Simulation summary

We ran HSE06 on Au_Cu in Ti3Ru2Cu (#123) (sublattice concentration 1/4) and found that its N(E) within ~0.4 eV of EF is 0.401 states/eV per atom. When Sc4IrCu2Zn (#166) is calculated with LDA, the N(E) within ~0.4 eV of EF is 0.712 states/eV per atom. We ran HSEsol+SOC on RuRh4Pt7 (#164) and found that its N(E) within ~0.4 eV of EF is 1.037 states/eV per atom. We ran r2SCAN on a neutral Ni-on-In antisite in Ni8In2Bi (P4/mmm) (44-atom cell) and found that its N(E) within ~0.4 eV of EF is 0.788 states/eV per atom, its spin polarization ratio near the Fermi energy is -35.70 %, its total magnetization of the cell is 7.246 μ_B and its maximum atom-resolved spin moment is 0.909 μ_B.